Calculated properties

Q: What does PBE0-D3(BJ)//ωB97X-D3(BJ) give for gaseous FeH(CO)2 (name: dicarbonylhydridoiron) (remark: not checked against measurements; a ground state's spin is unsure)?
A: The vertical ionization energy is 8.01 eV, the electron affinity (vertical) is 1.24 eV and the AEA is 1.71 eV.

Task: estimate the rev-vdW-DF2 result for the band of the antisymmetric Si-N stretch of NH bonded to two Si (one mode per cell) at the reacting site after the step N-H* + SiMe3(NMe2) → N-SiMe3* + HNMe2 on (2×1)-reconstructed Si(100) surface with each dimer capped by one NH2 and one H and all NH2 on the same side of the row (computational cell 1.2 nm² in area) (remark: the product may have lower forms).
Answer: mean bond length ⟨r⟩ of the stretching bonds 1.743 Å

Task: estimate the HSE06 on r2SCAN geometries result for an O atom (bonded to 3 In; 2.90 Å from the defect) at interstitial H (charge -1; as a hydroxyl; nearest metals In at 2.4 Å, In at 2.5 Å, In at 2.6 Å, In at 2.7 Å and In at 2.9 Å) in amorphous In-Ga-Zn-O (In:Ga:Zn = 10:1:1) (remark: such values missed their lab check; a learned potential made the glass; the structure isn't a minimum in HSE06; it may ionize in a larger cell; metals trap two of the electrons, and in HSE06 such forms are almost never as stable as charge +1; includes a lasting rearrangement of the glass).
Answer: C_Q(¹⁷O) 5.81 MHz

Task: estimate the RPBE//rev-vdW-DF2 result for the reaction AlHCl2* → AlHCl* + Cl* on Al-terminated γ-TiAl(110) (remark: this method puts whole depositions too far uphill).
Answer: ΔE_rxn (species adsorbed separately) 0.26 eV

Q: What does LAK on r2SCAN geometries give for an O atom (bonded to 4 Zn; 3.59 Å from the defect) at an O vacancy holding one H (charge -1; as H on metal; the missing O was bonded to 2 Ga and 1 Zn; nearest metals Ga at 1.8 Å, Zn at 1.9 Å, Ga at 2.7 Å, Ga at 3.1 Å and Ga at 3.4 Å) in amorphous In-Ga-Zn-O (In:Ga:Zn = 1:1:4) (remark: such values missed their lab check; a learned potential made the glass; it may ionize in a larger cell; metals trap two of the electrons, and in HSE06 such forms are almost never as stable as charge +1; the sign means little, as η is near 1)?
A: The C_Q(¹⁷O) is -2.54 MHz.

Task: estimate the r2SCAN+rVV10 result for Si-doped wurtzite Al0.67Sc0.33N with Si on 12.5% of cation sites and charge-compensating vacancies on 4.17% of cation sites (0 GPa, Al24Sc16Si6N48 quasirandom supercell, single configuration, one polar domain).
Answer: clamped-ion piezoelectric stress constant e33 -0.53 C/m², piezoelectric tensor component e33, internal-displacement contribution 2.69 C/m² and clamped-ion elastic constant C33 389 GPa

Q: What does CCSD(T)//ωB97X-D3(BJ) give for the gas-phase dissociation GeH2(NMe3) → GeH2 + NMe3 (remark: not checked against measurements)?
A: The dissociation energy at 0 K is 1.24 eV.

Q: What does transition-state theory on optB88-vdW//r2SCAN+rVV10 give for the reaction [C2H4S2]H* + MoO2Cl2 → [C2H4S2]MoO2Cl* + HCl at a full inhibitor layer of 1,2-ethanedithiol (bound by ethanedithiol + NH2* → C2H5S2* + NH3; 3.4 per nm²), less one molecule per cell, on a-Si3N4 with an areal density of 4.3 per nm² for NH2 and 4.3 per nm² for NH (1.16 nm² supercell, gas pressure 10 Pa) (remark: not checked against measurements; its edge-sharing tetrahedra may be unusually reactive; one patch of a glass that a learned potential made; the reference layer relaxed to a lower form; the slab has a lower form; with estimated vibrations)?
A: The log10 of the net rate per site in s⁻¹ at 250 °C, ignoring competing reactions is -1.4, the log10 of the net rate per site in s⁻¹ at 400 °C, ignoring competing reactions is -1.2 and the log10 of the net rate per site in s⁻¹ at 550 °C, ignoring competing reactions is -1.1.

Q: What does HSE06 on r2SCAN+rVV10 geometries give for polar orthorhombic (Pca21) Hf0.5Zr0.5O2 with Y on 6.25% of the cation sites and Ta on 6.25% of the cation sites (stress-free, one quasi-random Hf14Zr14Y2Ta2O64 cell, uniform polarization reversal with the polar and spacer layers swapping roles) (remark: another path to the same state is lower)?
A: The computed band gap Eg (at the transition state) is 5.80 eV.

Q: What does scalar-relativistic Hartree-Fock give for an isolated pair of neutral Mn and In atoms (lowest electronic state found, relative to the separate atoms) (remark: not checked against measurements)?
A: The V(r = 1.3 Å) is 49.76 eV, the V(r = 1.4 Å) is 33.76 eV, the V(r = 1.5 Å) is 23.25 eV, the V(r = 1.6 Å) is 16.21 eV, the V(r = 1.8 Å) is 8.019 eV and the V(r = 2 Å) is 3.978 eV.

Task: estimate the r2SCAN+rVV10//rev-vdW-DF2 result for SiF2I2 adsorbed on Si-terminated NbSi2(10-12) (remark: the same calculation in rev-vdW-DF2 missed its lab check).
Answer: energy of adsorption (negative = exothermic) -0.54 eV and energy of formation from HF(g), SiH4(g), HI(g) and H2(g) -4.53 eV

Task: estimate the r2SCAN meta-GGA result for the Mn_Cu-H_i pair in Cu in Fm-3m (108-site supercell, pair separation 1.93 Å, 4 common host neighbors, H coordinated by 5 Cu).
Answer: change in relaxation volume upon pair formation -0.1 Å3, largest shift in position of any host atom 0.07 Å, partial charge on manganese from Bader analysis 0.74 e, closest Mn-Cu contact 2.53 Å, off-center displacement of Mn 0.06 Å and partial charge on hydrogen from Bader analysis -0.32 e